First-principles data

Formula; Space group; Case; Method; Remark; Result
Ta₂WMn; P4/mmm; -; MACE-MPA-0 (machine-learned potential); -; formation energy -0.16 eV/atom
Mg₂Zn₆S₇Se; P3m1; chlorine dopant on a sulfur site (ClS) (site 4 of 7), 1 out of 21; DFT-HSE06; -; substitution energy 2.00 eV
Cs₂MnF₅; P4/mmm; zinc dopant on a manganese site (ZnMn), 1 out of 4; TASK; not the ground state; "net spin moment of the cell 11 μB; largest spin moment on one atom 3.798 μB"
YFBr₂; -; tellurium dopant on a bromine site (TeBr) in a sheet, 1 out of 18; DFT-r2SCAN; doubtful; theoretical widest gap near the Fermi level 1.909 eV
CoAl₆Ge₂; P6̄2m; -; DFT-HSE06; -; theoretical band gap 0.00 eV
Cs₂PdF₄; P4/mmm; strontium dopant on a cesium site (SrCs), 1 out of 8; PET-OMat-S (machine-learned potential); -; substitution energy -2.32 eV
Pt₅S₄Se₆; P3̄m1; neutral vacant sulfur site (VS) (site 2 of 2), 45-atom supercell; HSE06+D3(BJ); -; "theoretical widest gap near the Fermi level 0.322 eV; theoretical gap between filled and empty levels 0.141 eV"
CaMgBi; -; film with its surfaces parallel to the (100) planes, thickness: approx. 9 Å, indexing: ordered cell, substitution: Ba for outermost Ca; PBEsol+D3(BJ); doubtful; work function 3.17 eV
(101̄0) Sc₂Fe₃Cu surface; P6₃/mmc; 4.2 Å thin film; MACE-MPA-0 (machine-learned potential); -; surface energy 1.65 J/m2
(112̄0) BaOsFeO₆ surface; P312; 7.6 Å thin film; HSE12; -; largest spin moment on one atom 4.105 μB
tetragonal Zn₂TiO₄; -; silver dopant on a zinc site (AgZn) (6-fold site), 1 out of 8; DFT-HSE06; -; "lattice constant a 6.019 Å; lattice constant c 8.537 Å; mean distance from the doped site to its 6 nearest neighbours 2.257 Å; change in volume per atom 2.100 %"
(112̄0) TaMo₂CN₂ surface; P6̄m2; 8.7 Å thin film; r²SCAN+SOC; -; work function 4.50 eV
Zr₃Pt₄; R3̄; aluminum dopant on a platinum site (AlPt) (site 1 of 3), 1 out of 16; DFT-PBEsol; -; density of states within about 0.4 eV of the Fermi level 0.638 states/eV per atom
(101̄0) TaReSi surface; P6̄2m; 11.8 Å thin film; MS1; doubtful: it includes the strain energy of another functional's geometry; surface energy 2.62 J/m2
(100) Zn₂In₃ surface; P4/mbm; 14.4 Å thin film; DFT-PBEsol; -; surface energy 0.60 J/m2
Fe₃Co₄NiB₄; Amm2; platinum dopant on an iron site (PtFe) (next to 4 B, 6 Co, 4 Fe and 1 Ni), 1 out of 9; DFT-r2SCAN; -; "density of states within about 0.4 eV of the Fermi level 0.581 states/eV per atom; spin polarisation near the Fermi level -55.73 %; net spin moment of the cell 36.41 μB; largest spin moment on one atom 2.718 μB"
BaH4O2Br2; C2/c; (001) surface, 3.8 Å film; r²SCAN-L; -; electron affinity 1.70 eV
(010) NiWO₄ surface; P2₁/c; 4.7 Å thin film; DFT-r2SCAN; -; electron affinity 5.61 eV
MnBiSe2Br; -; (001) film, about 13 Å thick; DFT-PBEsol; not the ground state; magnetic moment 0.99 μB/atom
(100) orthorhombic perovskite NaCoF₃ surface; -; 8.4 Å thin film; DFT-PBEsol; not the ground state; electron affinity 4.77 eV
YNi₂Sb₂; -; film with its surfaces parallel to the (100) planes, thickness: approx. 9 Å, indexing: ordered cell, substitution: Fe for outermost Ni; HSEsol; -; magnetic moment 0.33 μB/atom
NiSiSe; -; film with its surfaces parallel to the (100) planes, ~8 Å thick, outermost Se replaced by S; optB88-vdW; -; electron affinity 4.68 eV
(110) HfTiMnRh surface; P4mm; 8.7 Å thin film; DFT-r2SCAN; doubtful; magnetic moment 0.33 μB/atom
Sc₄Sb₃AsO₁₂; R3m; -; DFT-PBEsol; -; "transverse speed of sound in a polycrystal 2.671 km/s; elastic Debye temperature 365.8 K"
ScIr₆Si₄; P6̄m2; neutral vacant iridium site (VIr) (11-fold site), 33-atom supercell; vdW-DF-cx; -; density of states within about 0.4 eV of the Fermi level 0.353 states/eV per atom
(100) AgGa₂AsSe₂ surface; I4̄m2; 4.0 Å thin film; vdW-DF3-opt2; doubtful: the gap is so narrow that the bands may be crossed or inverted; theoretical smallest direct gap 0.051 eV
C40 TiSi2; P6222; (0001) surface, 10.9 Å film; DFT-PBEsol; -; surface energy 2.01 J/m2
Mg3Cd3SSe5; Cm; -; DFT-r2SCAN; -; "density 4.306 g/cm³; mean distance to the nearest neighbour 2.543 Å; lattice constant a 7.340 Å; lattice constant b 12.74 Å; lattice constant c 6.904 Å; β of the conventional cell 90.08 °"
In7As5Sb2; I-4m2; neutral In vacancy (site 3 of 4), 28-atom cell, from the pure elements; DFT-HSE06; doubtful: it includes the strain energy of another functional's geometry; formation energy 2.90 eV
(101̄0) NbMoCo₄ surface; P3̄m1; 4.0 Å thin film; DFT-PBEsol; -; "density of states within about 0.2 eV of the Fermi level 1.263 states/eV per atom; spin polarisation near the Fermi level -12.45 %"
LaLuW₂O₈; C2; -; WC; -; density of states within about 0.4 eV of the Fermi level 0.424 states/eV per atom
Zr3TaTe8; R-3m; neutral Te vacancy (next to 3 Zr), 24-atom cell, from the pure elements; MS-PBEl; doubtful: it includes the strain energy of another functional's geometry; formation energy 2.83 eV